Computed values

Compound	System	Theory	Remark	Result
bare a-Al2O3 surface	surface Al atom (bonded to 4 O; 2.4 Å below the adsorbate-free surface's top heavy atom) beside reacted HfCl4 (split into Cl3Hf (on Al and O) and Cl (on Al)), surface coverage 0.90 nm⁻²	r²SCAN ΔSCF on r²SCAN+rVV10 geometries	its lab check passed, but had no case like this; one small patch, and a learned potential made the glass; other products may be lower	ΔEB(Al 2p3/2) relative to the substrate line 0.42 eV; Al 2p3/2 core-level shift excluding final-state screening, relative to the same line of the substrate 0.38 eV; Al 2p3/2 final-state shift vs. the substrate line 0.04 eV
amorphous In-Ga-Zn oxide (In:Ga:Zn = 2:1:1)	O atom (bonded to 2 In, 1 Ga and 1 Zn at 1.87 to 2.43 Å), defect-free, quenched sample 3	DFT-r2SCAN	such values missed their lab check; a learned potential made the glass	¹⁷O quadrupole coupling constant (C_Q) -2.72 MHz; EFG asymmetry parameter η 0.27
AlH2(CH2CHCH2) on Al/Ir-terminated IrAl(110)	-	rev-vdW-DF2	a bond is so stretched that an adsorbate may be little more than its pieces	change in zero-point vibrational energy (ZPVE) upon adsorption 0.04 eV; q_Bader(ads) 0.89 e; ΔΦ_ads at an area of 1.02 nm² per adsorbate -0.72 eV; highest unscaled harmonic adsorbate frequency ω_max 3135 cm^-1
diamond (carbon)	N–N complex (N(C)–N(C)), defect charge of 0	DFT-r2SCAN	such values missed their lab check	initial-state C 1s core-level binding-energy shift relative to the perfect crystal, averaged over 6 atoms 2.0 Å from the defect center 0.67 eV; initial-state C 1s core-level binding-energy shift relative to the perfect crystal, averaged over 2 atoms 2.6 Å from the defect center 0.11 eV; initial-state C 1s core-level binding-energy shift relative to the perfect crystal, averaged over 6 atoms 3.2 Å from the defect center -0.21 eV
H-covered Si(001)-2×1, strained by −1.5% in its plane	reaction GeH4(g) + H* → GeH3* + H2(g) (exchange with a surface group; the molecule's Ge atom gives one of its own H atoms to the leaving group, and takes the surface's) at a surface Si atom, 2.29 nm² cell	ωB97M-V//r²SCAN+rVV10 with a CCSD(T) cluster correction	not checked against measurements; a lower path may exist	barrier height referenced to the adsorbed state 2.24 eV; transition state energy with respect to the isolated reactants 2.00 eV; reverse barrier from the adsorbed products 2.34 eV; overall activation energy, largest rise from any state to a later one, with desorption included 2.24 eV
gaseous MoCp(NH2)	name: amido(cyclopentadienyl)molybdenum	PBE0-D3(BJ)//ωB97X-D3(BJ)	-	electronic spin-state splitting E_quintet − E_triplet 0.20 eV
F in place of one Al atom in the top plane of the Al-terminated γ-TiAl(110) surface	indices of the four-atom cell, F relaxes off the site	rev-vdW-DF2	-	signed vertical distance of F above the clean slab's top atoms 0.28 Å; F off-centering distance 2.37 Å; nearest-neighbor F–Al distance 1.92 Å; nearest-neighbor F–Ti distance 2.16 Å; net charge on fluorine (Bader partitioning) -0.90 e; maximum displacement of the host atoms 0.25 Å
self-trapped hole center in the peroxide configuration (q = +2) in amorphous In-Ga-Zn oxide (1:3:2 cation ratio)	within a few Å of a VBM O site, initial bond lengths: O–Ga 1.82 Å, O–Zn 1.91 and 2.07 Å	HISS	a learned potential made the glass; not checked against measurements, and a related check on crystals missed; a single hole may be bound too weakly; one site in one model	effective U parameter (correlation energy) -1.02 eV
amorphous Si3N4 with 4.3×10¹⁴ cm⁻² NH2 and 4.3×10¹⁴ cm⁻² NH	reaction NH2* + pyrrole → NC4H4* + NH3, A = 1.16 nm², P = 10 Pa	transition-state theory on r²SCAN+rVV10	this method missed its lab check on sticking probabilities; its edge-sharing tetrahedra may be unusually reactive; one patch of a glass that a learned potential made; the slab has a lower form; with estimated vibrations	Arrhenius activation energy of the surface reaction starting from the adsorbed state at 250 °C 1.65 eV; log10 of the pre-exponential factor for the reaction from the adsorbed state in s⁻¹ at 250 °C 11.6; log10 of the first-order rate constant for reaction of the adsorbed species, in s⁻¹, at 250 °C -4.3; decadic logarithm of the reverse reaction rate constant, k in s⁻¹, at 250 °C -0.6; log10 γ (γ = reaction probability per collision) at 250 °C -13.8
[Fe(C6H4O2)(OH)(H2O)3](aq)	distorted octahedral, sextet, ligand bound by 2 phenolic O; ligand, in any protonation state: catecholate	B3LYP-D4/C-PCM with no outer waters	-	bond distance d(O–H) for the H with the most positive atomic charge 0.971 Å; zero-point energy (ZPE) 450.4 kJ mol⁻¹; coordination number of the Fe center 6
Al-doped rutile TiO2 with 2 Al replacing Ti and 1 O vacancy per 8 formula units	min-energy config. found, (110) film, 50% of full strain to IrO2 lattice, SG Cm, ideal rutile axes, a ≤ b	DFT (LDA)	the same calculation in PBEsol on the r2SCAN+rVV10 structure missed its lab check	ε∞ along a 5.73; high-frequency dielectric constant along b 5.73; ε∞ (E ∥ c) 6.51
W (110), bare	reaction Mo(NtBu)2(NMe2)2 → Mo(NtBu)2(NMe2)* + NMe2* (Mo(NtBu)2(NMe2)2 = bis(tert-butylimido)bis(dimethylamido)molybdenum) at a full inhibitor layer of butanethiol (bound by BuSH → C4H9* + S* + ½ H2; 2.7 per nm²), less one molecule per cell,, A = 1.48 nm², P = 10 Pa	transition-state theory on r²SCAN+rVV10	not checked against measurements; with estimated vibrations	Arrhenius activation energy of the surface reaction starting from the adsorbed state at 250 °C 0.37 eV; log10 of the pre-exponential factor for the reaction from the adsorbed state in s⁻¹ at 250 °C 9.3; log10 of the first-order rate constant for reaction of the adsorbed species, in s⁻¹, at 250 °C 5.8; decadic logarithm of the reverse reaction rate constant, k in s⁻¹, at 250 °C 11.8; log10 of the forward rate per site in s⁻¹ at 250 °C, ignoring the reverse reaction -0.5
gas-phase reaction GaF2Cl → GaF2 + Cl	-	PBE0-D3(BJ)	-	Ga-Cl bond length to the leaving ligand in the reactant 2.085 Å; Σ(Wiberg-Mayer bond orders) to the leaving ligand 1.05; relaxed stretching force constant of the bond being broken 290 N/m; Bader fragment charge of the leaving ligand before dissociation -0.52 e; De to unrelaxed fragments 403 kJ mol⁻¹
COS on fluorinated monoclinic HfO2(-111) with 18.3 F/nm²	coverage 0.76 × 10¹⁴ cm⁻², molecular state	r²SCAN+rVV10	the surface is metastable, as it has a lower form; a bond of the surface opens	total Bader charge summed over the adsorbate atoms, net of nuclear charge 0.05 e; ΔE_vac on adsorption -0.44 eV
amorphous SiO2 with 4.1 OH per nm²	reaction O-[C3H9Si]* + RuCpEt(CO)2 → O-Ru(C5H5)(CO)2* + [C3H9Si]Et (RuCpEt(CO)2 = dicarbonyl(cyclopentadienyl)(ethyl)ruthenium) at a full inhibitor layer of (dimethylamino)trimethylsilane (bound by SiMe3(NMe2) + H* → SiC3H9* + C2H7N; 2.8 per nm²), less one molecule per cell,, 1.45 nm² cell, gas at 10 Pa	transition-state theory on optB88-vdW//r²SCAN+rVV10	not checked against measurements; from a constrained structure, not a true saddle; one patch of a glass that a learned potential made; the slab has a lower form; with estimated vibrations	log10 of the first-order rate constant for reaction of the adsorbed species, in s⁻¹, at 250 °C -36.1
interstitial C at the Σ17 (1 -5 5)/(-7 -1 1) asymmetric grain boundary (61.9°) in fluorite CoSi2	MLIP stability rank 76/107 (rank 1 most stable), solute coverage 0.99 atoms/nm²	LAK + Landauer transport	the same calculation in r2SCAN missed its lab check on pure metals' clean boundaries; may depend on the cell's size; may not be converged	solute-induced increase in specific grain boundary resistance 0.11 fΩ m²; area-normalized resistance 3.20 fΩ m²; mean electron reflection probability for incidence from the (1 -5 5) grain 71.8 %; mean electron reflection probability for incidence from the (-7 -1 1) grain 71.4 %; Landauer conductance per unit area 0.2241 ×10¹⁵ S/m²